Crystal & Symmetry & Case & Method & Result \\
\hline
Ag3AuHg4Te4I4 & Pm & - & DFT (PBEsol) & volume 32.8 Å³ per atom \\
TlSbO2 & P4mm & Zn substituting for Tl, under -2.25% of biaxial strain in the (001) plane (on the ordered crystal's own axes), 25% Zn & rev-vdW-DF2 & net spin moment of the cell 0.903 μB; largest spin moment on one atom 0.139 μB \\
Bi$_{5}$SbSe$_{9}$ & - & sheet & DFT (r2SCAN) & mean distance to the nearest neighbour 2.871 Å; height between the outermost atoms 6.995 Å; lattice constant a 4.135 Å; lattice constant b 21.51 Å; mean distance from Se to its 3 nearest neighbours 2.917 Å \\
AlGa$_{3}$Se$_{2}$S$_{2}$ & - & sheet & DFT (PBE) & energy of mixing from Al2SeS and Ga2SeS as such sheets 6.986 meV/atom \\